First-principles data

Within r²SCAN+rVV10, H2 adsorbed on β-Si3N4(0001) with 6.0 OH and 6.0 NH per nm², carrying the product of O-H* + Ru(tmm)(CO)3 → O-Ru(CO)3(tmm·H)* (1.50 nm² cell) (remark: the slab has a lower form) is found to have a Δμ per cell on adsorption (positive for positive end outward) of 0.00 e Å, a zero-point energy correction to the adsorption energy of 0.06 eV and an entropy change upon adsorption within the harmonic approximation, T = 250 °C, p = 1 bar of -71 J/(mol K).
Within r²SCAN, P on S's site next to interstitial H in 2H-MoS2 (P63/mmc) (2H polytype, at the measured lattice, charge 0, C3v symmetry, local vibrational mode: the highest of 2, mainly a stretch of P-H) is found to have a Δω_harm (H→D at the defect) of -699.2 cm-1 and a H/D wavenumber ratio in the harmonic approximation on deuteration of the defect of 1.392.
the Os vacancy on Si-terminated CsCl-type OsSi(111) (ideal cut, lowest-energy termination) was studied in PBEsol (remark: not checked against measurements; this ideal face wouldn't be stable in equilibrium), where its ΔEf^eff vs. stoichiometric bulk at 300 °C equals 0.76 eV.
the hydrolytic cleavage of the Ge-Ge bond of GeH(GeH₃)(OH)-GeH₃ in liquid water (cluster model for Ge) (3 further explicit waters, in pure water, direct path with no adduct) was studied in PBE0-D3(BJ)/SMD//B3LYP-D4 (remark: this method missed its lab check; ωB97M-V's barriers for Ge and SiGe are far above those from measured etch rates), where its Δ‡G at 25 °C (greatest increase from the reactants or any preceding local minimum) equals 141.6 kJ/mol and its log10 of the per-bond transition state theory rate in s⁻¹ at 25 °C in pure H2O equals -12.0.
the gas-phase reaction GeMe3(OtBu) → GeMe3(OH) + Me2C=CH2 was studied in PBE0-D3(BJ) (remark: not checked against measurements), where its enthalpy of activation at 298 K (one step) equals 237.2 kJ/mol and its entropy of activation at 298 K and 1 bar (one step) equals 16 J/(mol K).
The C_Si–Cᵢ center in silicon-I (charge 0, spin 1, about D2d symmetry, nucleus: Si with 4 Si at 2.35 to 2.36 Å, 7.22 Å from the atom with the most spin, mean of 8 alike) was studied in DD-PBE0 on HSE06 geometries, where its Voronoi spin population of the atom equals 0.008 electrons.
Within PBE0-D3(BJ)/SMD//B3LYP-D4 with no outer waters, the aqueous equilibrium [Cd(H2O)7]²⁺ + C2O4²⁻ ⇌ [Cd(C2O4)(H2O)4] + 3 H2O (ligand, in any protonation state: oxalate) (remark: the same calculation in ωB97M-V/SMD missed its lab check; the method's mean absolute error on like measurements is 8.8 log units) is found to have a log10 of the association constant at 25 °C of 12.7.
the second transition state in the aqueous cleavage of the Sn-O bond of Sn(OH)3-OZn(OH)(H2O)2 (a cluster model of an oxide of In, Ga, Zn or Sn, such as IGZO or ITO) by H3PO4 (3 further explicit waters, etchant at 1 mol/L, a path on which the metal first binds the new group; at this point: H transfer) was studied in B3LYP-D4/C-PCM, where its Sn-O bond distance (bond to the leaving group) equals 2.313 Å and its magnitude of the imaginary wavenumber equals 415 cm-1.
Within optB88-vdW//rev-vdW-DF2, scission of surface-bound CHOH into surface-bound CH and OH on Mo(111) (remark: not checked against measurements) is found to have a ΔE_rxn (species adsorbed separately) of -1.74 eV.
Within HSE06, Ag_Pt in free-standing monolayer 1T-PtSe₂ (remark: such sites, shapes and spins missed their lab check) is found to have a minimum Ag–Se distance for defect charge +1 of 2.55 Å, a Bader net charge on silver in charge state +1 of 0.34 e, a net spin magnetic moment (q = 0) of 1 μ_B, a minimum Ag–Se distance for defect charge 0 of 2.53 Å, a Bader net charge on silver in charge state 0 of 0.38 e and a minimum Ag–Se distance for defect charge -1 of 2.51 Å.
The etch step (*Ge)2(*GeH)SiF + HF(g) + H2O(g) → (*Ge)2SiF2 + *GeH2 + H2O(g) (HF breaking the Si-Ge dimer bond, with H2O as the proton's relay) on Si0.5Ge0.5(100)-(2×1), with one H on each dimer atom (at a site where one Si atom starts bonded to F at 1.61, Ge at 2.38, Ge at 2.39, Ge at 2.45 Å, 1.22 nm² cell) was studied in r²SCAN+rVV10 (remark: one random arrangement of the alloy; the saddle covers only a later part of the step), where its ΔE_ZPE for the barrier measured from the adsorbed state equals -0.04 eV and its ΔZPE of the transition state relative to the separated reactants equals 0.13 eV.
a free-standing (111) film of 8 cation layers cut from polar orthorhombic (Pca21) ZrO2 (polar axis c, with 4 H2O taken up on each face per 46 Å² cell) was studied in r²SCAN+rVV10 (remark: not checked against measurements; includes the effect of the field from its faces' net charge), where its surface excess energy per unit area relative to the parent crystal and gaseous H₂O at 0 K, averaged over both sides equals -0.090 J m⁻² and its energy with respect to the bulk monoclinic (P21/c) phase and isolated H₂O at 0 K equals 18.7 meV per cation.